{"compound": "a-SiO₂ slab with 4.1 surface OH per nm²", "system": "reaction [C2H3O2]* + Ru(acac)2(CO)2 → [C2H3O2]Ru(acac)2(CO)* + CO (Ru(acac)2(CO)2 = bis(acetylacetonato)dicarbonylruthenium) at a full inhibitor layer of acetic acid (bound by AcOH + OH* → C2H3O2* + H2O; 3.4 per nm²), less one molecule per cell,, A = 1.45 nm² per cell", "method": "r2SCAN+rVV10", "remark": "an unconfirmed saddle; one patch of a glass that a learned potential made; the slab has a lower form", "d(Ru–O) of the reacting pair at the TS [angstrom]": 2.10, "d(Ru–C) of the reacting pair at the TS [angstrom]": 2.49}
{"compound": "bare Ru(0001)", "system": "reaction RuO4 → RuO3* + O* at a full inhibitor layer of pyridine (bound by pyridine → pyridine*; 2.5 per nm²), 1.57 nm² cell", "method": "r2SCAN+rVV10", "remark": "an unconfirmed saddle; other bonds change too", "shorter reacting Ru-O distance at the transition state [angstrom]": 2.32, "larger reactive Ru-O separation at the transition state [angstrom]": 2.35, "reacting Ru-Ru distance at the TS [angstrom]": 3.01}
{"compound": "amorphous Ta2O5 with 4.7 OH per nm²", "system": "reaction Ru(tmm)(CO)3 → Ru(tmm)(CO)2* + CO (Ru(tmm)(CO)3 = tricarbonyl(trimethylenemethane)ruthenium) at a full inhibitor layer of acetylacetone (enol) (bound by Hacac + OH* → C5H7O2* + H2O; 3.1 per nm²), 1.27 nm² cell", "method": "r2SCAN+rVV10", "remark": "an unconfirmed saddle; one patch of a glass that a learned potential made; the slab has a lower form", "d(Ru–O) of the reacting pair at the TS [angstrom]": 3.60, "d(Ru–C) of the reacting pair at the TS [angstrom]": 2.89}
{"compound": "hydroxylated monoclinic ZrO2(-111), with 4.5 bridging OH per nm²", "system": "reaction Ru(tmm)(CO)3 → Ru(tmm)(CO)2* + CO (Ru(tmm)(CO)3 = tricarbonyl(trimethylenemethane)ruthenium) at a full inhibitor layer of trimethoxy(propyl)silane (bound by Si(nPr)(OMe)3 + H* → SiC5H13O2* + CH4O; 2.3 per nm²), less one molecule per cell,, 1.33 nm² cell", "method": "r2SCAN+rVV10", "d(Ru–O) of the reacting pair at the TS [angstrom]": 2.81, "d(Ru–C) of the reacting pair at the TS [angstrom]": 3.04}
{"compound": "amorphous WO3 with 4.1 OH per nm² (a model of tungsten's native oxide)", "system": "reaction Ru(tmm)(CO)3 → Ru(tmm)(CO)2* + CO (Ru(tmm)(CO)3 = tricarbonyl(trimethylenemethane)ruthenium) at a full inhibitor layer of trimethoxy(propyl)silane (bound by Si(nPr)(OMe)3 + H* → SiC5H13O2* + CH4O; 2.0 per nm²), 1.46 nm² cell", "method": "r2SCAN+rVV10", "remark": "an unconfirmed saddle; one patch of a glass that a learned potential made", "d(Ru–O) of the reacting pair at the TS [angstrom]": 2.73, "d(Ru–C) of the reacting pair at the TS [angstrom]": 2.86}
{"compound": "amorphous Si3N4 with 4.3 NH2 and 4.3 NH per nm²", "system": "reaction [CHO2]* + Ru(tmm)(CO)3 → [CHO2]Ru(tmm)(CO)2* + CO (Ru(tmm)(CO)3 = tricarbonyl(trimethylenemethane)ruthenium) at a full inhibitor layer of HCOOH (bound by HCOOH + NH2* → CHO2* + NH3; 4.3 per nm²), 1.16 nm² cell", "method": "r2SCAN+rVV10", "remark": "an unconfirmed saddle; one patch of a glass that a learned potential made; the slab has a lower form", "d(Ru–O) of the reacting pair at the TS [angstrom]": 2.69, "d(Ru–C) of the reacting pair at the TS [angstrom]": 2.74}
{"compound": "a-HfO₂ slab with 6.7 surface OH per nm²", "system": "reaction Ru(tmm)(CO)3 → Ru(tmm)(CO)2* + CO (Ru(tmm)(CO)3 = tricarbonyl(trimethylenemethane)ruthenium) at a full inhibitor layer of bis(dimethylamino)dimethylsilane (bound by SiMe2(NMe2)2 + H* → SiC4H12N* + C2H7N; 1.7 per nm²), less one molecule per cell,, A = 1.19 nm² per cell", "method": "r2SCAN+rVV10", "remark": "a spectator ligand has slipped on or left its metal; one patch of a glass that a learned potential made", "d(Ru–O) of the reacting pair at the TS [angstrom]": 2.30, "d(Ru–C) of the reacting pair at the TS [angstrom]": 2.91}
{"compound": "Cu2O(100) with 5.6 bridging OH per nm² (a model of copper's native oxide)", "system": "reaction [C2H3O2]* + Ru(tmm)(CO)3 → [C2H3O2]Ru(tmm)(CO)2* + CO (Ru(tmm)(CO)3 = tricarbonyl(trimethylenemethane)ruthenium) at a full inhibitor layer of acetic acid (bound by AcOH + OH* → C2H3O2* + H2O; 5.6 per nm²), 1.43 nm² cell", "method": "r2SCAN+rVV10", "remark": "an unconfirmed saddle", "d(Ru–O) of the reacting pair at the TS [angstrom]": 2.71, "d(Ru–C) of the reacting pair at the TS [angstrom]": 2.65}
{"compound": "bare TiN(100)", "system": "reaction RuO4 → RuO3* + O* at a full inhibitor layer of HCOOH (bound by HCOOH → CHO2* + ½ H2; 5.6 per nm²), less one molecule per cell,, 1.78 nm² cell", "method": "r2SCAN+rVV10", "d(Ru–O) of the reacting pair at the TS [angstrom]": 2.70, "d(Ru–Ti) of the reacting pair at the TS [angstrom]": 3.60, "d(O–Ti) of the reacting pair at the TS [angstrom]": 3.39}
{"compound": "clean (111) facet of Cu", "system": "reaction RuO4 → RuO3* + O* at a full inhibitor layer of pyrrole (bound by pyrrole → C4H4N* + ½ H2; 4.0 per nm²), less one molecule per cell,, A = 1.48 nm² per cell", "method": "r2SCAN+rVV10", "d(Ru–O) of the reacting pair at the TS [angstrom]": 2.86, "d(Ru–Cu) of the reacting pair at the TS [angstrom]": 3.12, "d(O–Cu) of the reacting pair at the TS [angstrom]": 1.87}
{"compound": "a-Al₂O₃ slab with 7.2 surface OH per nm²", "system": "reaction [C5H7O2]* + Ru(tmm)(CO)3 → [C5H7O2]Ru(tmm)(CO)2* + CO (Ru(tmm)(CO)3 = tricarbonyl(trimethylenemethane)ruthenium) at a full inhibitor layer of acetylacetone (enol) (bound by Hacac + OH* → C5H7O2* + H2O; 3.6 per nm²), less one molecule per cell,, A = 1.11 nm² per cell", "method": "r2SCAN+rVV10", "remark": "an unconfirmed saddle; one patch of a glass that a learned potential made; the slab has a lower form", "d(Ru–O) of the reacting pair at the TS [angstrom]": 2.64, "d(Ru–C) of the reacting pair at the TS [angstrom]": 2.96}
{"compound": "amorphous TiO2 with 4.1 OH per nm²", "system": "reaction [C2H3O2]* + Ru(tmm)(CO)3 → [C2H3O2]Ru(tmm)(CO)2* + CO (Ru(tmm)(CO)3 = tricarbonyl(trimethylenemethane)ruthenium) at a full inhibitor layer of acetic acid (bound by AcOH + OH* → C2H3O2* + H2O; 4.1 per nm²), 1.46 nm² cell", "method": "r2SCAN+rVV10", "remark": "an unconfirmed saddle; one patch of a glass that a learned potential made", "d(Ru–O) of the reacting pair at the TS [angstrom]": 2.67, "d(Ru–C) of the reacting pair at the TS [angstrom]": 2.71}
{"compound": "clean (0001) facet of Co", "system": "reaction [C2H5O]* + Ru(EtCp)2 → EtCp* + [C2H5O]Ru(EtCp) (Ru(EtCp)2 = bis(ethylcyclopentadienyl)ruthenium) at a full inhibitor layer of ethanol (bound by EtOH → C2H5O* + ½ H2; 5.4 per nm²), A = 1.47 nm² per cell", "method": "r2SCAN+rVV10", "remark": "an inhibitor lifts off the surface, over an unknown barrier; an unconfirmed saddle", "d(Ru–O) of the reacting pair at the TS [angstrom]": 2.61, "reacting Ru-C distance at the transition state, shortest of 5 [angstrom]": 2.17, "r_TS(Ru–C), longest of 5 reacting contacts [angstrom]": 2.53, "d(C–Co) of the reacting pair at the TS [angstrom]": 3.19}